Simulation summary

We ran MS-PBEl on the (010) surface of MoSi3C4 (space group Cm) (4.6 Å film) (remark: doubtful: it includes the strain energy of another functional's geometry) and found that its surface formation energy is 2.05 J m-2.